Simulation summary

Task: estimate the r2SCAN+rVV10 result for SrTiO3(001) (tetragonal, SrO-terminated), bare before adsorption of 0.8 HCl per nm² (1.21 nm² cell).
Answer: initial mean Bader charge of surface Sr later bonded to 1 added Cl 1.61 e, ⟨q_Bader⟩ after modification, surface Sr coordinated by 1 added Cl 1.62 e, pre-modification average Sr–O back-bond distance (bonds that remain unbroken) at surface Sr sites that bind 1 added Cl 2.674 Å and mean Sr–O back-bond length after modification, intact back bonds of surface Sr bonded to 1 added Cl 2.732 Å

Task: estimate the r2SCAN+rVV10 result for initially bare α-Al2O3(1-102), after replacing 0.8 O per nm² by 2 Br each (1.22 nm² cell).
Answer: initial mean Bader charge of surface Al later bonded to 1 added Br 2.58 e, ⟨q_Bader⟩ after modification, surface Al coordinated by 1 added Br 2.56 e, pre-modification average Al–O back-bond distance (bonds that remain unbroken) at surface Al sites that bind 1 added Br 1.880 Å and mean Al–O back-bond length after modification, intact back bonds of surface Al bonded to 1 added Br 1.911 Å